First-principles data

r²SCAN+rVV10 run on rearranged form of amorphous SiO2 with free OH, after adsorbing 2.8 HF per nm², removal of one surface atom as H2O(g), 1.45 nm² cell (remark: not checked against measurements; a rebuilt layer, which a real surface needn't reach; an upper bound; one patch of a glass that a learned potential made) finished: removal energy (at the easiest site found, with any ligands taken from the surface) = 0.90 eV
r²SCAN on HSE06 geometries run on ferroelectric orthorhombic HfO₂, scandium–hydrogen defect pair (Sc_Hf–Hᵢ), charge -1, spin 1/2, about C1 symmetry, nucleus: O with 4 Hf at 2.11 to 2.27 Å, 2.7 Å from the atom with the most spin (remark: this charge is never the stable one; the electron may be partly the host's own; the sign means little, as η is near 1) finished: quadrupole coupling eQVzz/h of ¹⁷O = -1.15 MHz
r²SCAN+rVV10 run on Ba-doped SrTiO₃ perovskite (4 Ba replacing Sr per 8 f.u.), one quasi-random cell, (110) film at 0% biaxial strain, space group Cc, pseudocubic axes a ≤ b (remark: not checked against measurements; for one orientation of the dopants) finished: lattice constant a = 3.951 Å, lattice constant b = 3.951 Å, lattice constant c = 3.950 Å, volume per formula unit = 61.67 Å³, mean bond angle at the anions that join octahedra = 174.0 degrees, largest deviation of a cell angle from 90° = 0.1 degrees
harmonic transition-state theory on RPBE//rev-vdW-DF2 run on Langmuir–Hinshelwood step NH₃* + I* → NH₂* + HI* on the (321) surface of Mo precovered with 6.3 I per nm², 1.11 nm² surface supercell finished: log10 of the forward rate constant in s⁻¹ (200 °C, per site at unit coverages) = -5.2, log10 of the forward rate constant in s⁻¹ (300 °C, per site at unit coverages) = -2.2, log10 of the forward rate constant in s⁻¹ (400 °C, per site at unit coverages) = 0.0